Simulation summary

Compound; Symmetry; System; Method; Remark; Result
SnGe₃S₂Te₂; Pm, No. 6; germanium-site antimony (SbGe) (next to 1 S), substitution level 1/12; MS-PBEl; doubtful: it includes the strain energy of another functional's geometry; substitution energy E_sub 0.63 eV
GaAl4P2Sb3; Imm2; neutral Sb vacancy (next to 4 Al), 30-atom cell; DFT-HSE06; doubtful; calculated largest spacing between adjacent energy levels near the Fermi level 0.460 eV